Computed values

According to r2SCAN, Cu11Sb3 (Amm2) has a compression modulus of 119 GPa.

According to r2SCAN, Tb<sub>2</sub>MgS<sub>4</sub> (Fd-3m) has a crystal density of 4.48 g/cm3 and a formation energy with respect to competing phases of 20 meV/atom. As measured, Tb2MgS4 (MnY2S4 type) has a density of 5.15 g/cm³ (X-ray).

At the r2SCAN level, Sr<sub>2</sub>Sc<sub>2</sub>O<sub>5</sub> (C2/m) shows an average volume per atom of 14.7 Å3/atom.

At the r2SCAN level, LiMgMnIn<sub>14</sub>As<sub>16</sub> (C2) shows a shear elastic modulus of 25 GPa and a Young modulus of 66 GPa.